First-principles data

Crystal, System, Method, Remark, "Lowest of the three principal elastic dipole components, charge +1, Fermi level pinned to the VBM (positive = lattice dilation) [eV]", "Intermediate principal value of the elastic dipole tensor (positive = expansive) for charge state +1, Fermi level at the VBM [eV]", "P_max(q = +1, E_F = E_VBM), largest eigenvalue of the elastic dipole tensor (positive = expansion) [eV]"
m-hafnium oxide, "Rh(i), lowest formation energy configuration for each q", DFT-r2SCAN, not checked against measurements, 5.8, 12.0, 18.5